Simulation summary

Ta (space group Im-3m), free-standing (110) slab, 3.98 nm thick,, 17-atomic-layer-thick film / RPBE on rescaled r²SCAN geometries (remark: not checked against measurements) / formation energy per atom relative to the parent bulk crystal at 0 K: 0.128 eV atom⁻¹ / excess energy per unit nominal surface area at 0 K: 2.22 J/m²
Cu (space group Fm-3m), free-standing 0.51 nm thick (110) film, 4 atomic layers / PBEsol on rescaled r²SCAN geometries (remark: not checked against measurements) / formation energy per atom relative to the parent bulk crystal at 0 K: 0.533 eV atom⁻¹ / excess energy per unit nominal surface area at 0 K: 1.90 J/m²
W (space group Im-3m), suspended 0.8 nm diameter [110]-oriented nanowire, 14 atoms in one repeat length / DFT-r2SCAN (remark: not checked against measurements; magnetic here, unlike the bulk, perhaps spuriously) / formation energy per atom relative to the parent bulk crystal at 0 K: 1.966 eV atom⁻¹ / excess energy per unit nominal surface area at 0 K: 3.93 J/m²
NbAs (space group I41md), free-standing 0.68 nm thick (112) film, 6 atomic layers, unlike faces with the top one Nb-terminated / DFT-r2SCAN (remark: not checked against measurements; magnetic here, unlike the bulk, perhaps spuriously) / formation energy per atom relative to the parent bulk crystal at 0 K: 0.596 eV atom⁻¹ / excess energy per unit nominal surface area at 0 K: 1.83 J/m²
Ag (space group Fm-3m), free-standing 0.41 nm thick (100) film, 2 atomic layers / RPBE on rescaled r²SCAN geometries (remark: not checked against measurements) / formation energy per atom relative to the parent bulk crystal at 0 K: 0.359 eV atom⁻¹ / excess energy per unit nominal surface area at 0 K: 0.65 J/m²
CoSi (space group P2<sub>1</sub>3), free-standing (100) slab, 1.1 nm thick,, 20 atomic layers, both surfaces Co/Si-terminated and cleaved 0.87 Å above the next Co/Si layer / RPBE on rescaled r²SCAN geometries (remark: not checked against measurements) / formation energy per atom relative to the parent bulk crystal at 0 K: 0.217 eV atom⁻¹ / excess energy per unit nominal surface area at 0 K: 1.75 J/m²
Pt (space group Fm-3m), suspended 1.01 nm diameter [100]-oriented nanowire, 21 atoms in one repeat length / RPBE on rescaled PBEsol geometries (remark: not checked against measurements) / formation energy per atom relative to the parent bulk crystal at 0 K: 0.645 eV atom⁻¹ / excess energy per unit nominal surface area at 0 K: 1.68 J/m²
SiTi (space group Pnma), free-standing (010) slab, 0.18 nm thick,, 1-atomic-layer slab / PBEsol on rescaled r²SCAN geometries (remark: not checked against measurements; partly reconstructed from the ideal cut) / formation energy per atom relative to the parent bulk crystal at 0 K: 2.380 eV atom⁻¹ / excess energy per unit nominal surface area at 0 K: 2.37 J/m²
RuSi (space group Pm-3m), free-standing (100) slab, 1.9 nm thick,, 13-atomic-layer slab with two Si-terminated surfaces / PBEsol on rescaled r²SCAN geometries (remark: not checked against measurements) / formation energy per atom relative to the bulk compound at 0 K (chemical potential of excess atoms taken from silicon in the diamond structure): 0.178 eV atom⁻¹ / 0 K surface excess energy per nominal area with a diamond-cubic silicon reservoir for off-stoichiometric atoms: 2.19 J/m²
AlRu (space group Pm-3m), free-standing (111) slab, 0.78 nm thick,, 9-atomic-layer slab with two Al-terminated surfaces / RPBE on rescaled r²SCAN geometries (remark: not checked against measurements) / formation energy per atom relative to the bulk compound at 0 K (chemical potential of excess atoms taken from aluminum metal): 0.367 eV atom⁻¹ / nominal-area surface energy γ (0 K, excess atoms at the chemical potential of bulk Al metal): 1.68 J/m²
Au (space group Fm-3m), suspended 1.04 nm diameter [110]-oriented nanowire, 14 atoms in one repeat length / PBEsol on rescaled r²SCAN geometries (remark: not checked against measurements) / formation energy per atom relative to the parent bulk crystal at 0 K: 0.497 eV atom⁻¹ / excess energy per unit nominal surface area at 0 K: 1.20 J/m²
Al<sub>3</sub>Ti (space group I4/mmm), free-standing (101) slab, 0.79 nm thick,, D022 structure, 9 atomic layers, both faces Al-terminated and cut 0.87 Å above the next Al layer / RPBE on rescaled r²SCAN geometries (remark: not checked against measurements) / formation energy per atom relative to the bulk compound at 0 K (chemical potential of excess atoms taken from aluminum metal): 0.365 eV atom⁻¹ / nominal-area surface energy γ (0 K, excess atoms at the chemical potential of bulk Al metal): 1.43 J/m²